{"compound": "ordered BiSbSe1.5S1.5", "system": "nanosheet", "method": "LDA", "remark": "doubtful: it includes the strain energy of another functional's geometry", "ΔE_mix vs. isostructural 2D BiSbS3 and 2D BiSbSe3 [meV/atom]": 10.11}
{"compound": "Bi3Sb3Se5S4", "system": "nanosheet", "method": "LAK", "remark": "doubtful: it includes the strain energy of another functional's geometry", "ΔE_mix vs. isostructural 2D BiSbS3 and 2D BiSbSe3 [meV/atom]": -1.329}